First-principles data

DFT (PBEsol) gives the band of the bend of CH bonded to two C (the lower in wavenumber of 2 such; 2 modes per cell) at the reacting site after the step Si-H* + Ir(acac)3 → Si-Ir(acac)2* + Hacac on H-passivated Si(100)-2×1 surface made up of H–Si–Si–H dimers (1.2 nm² cell) (remark: the product may have lower forms) an ω_harm (intensity-weighted mean) of 764 cm-1.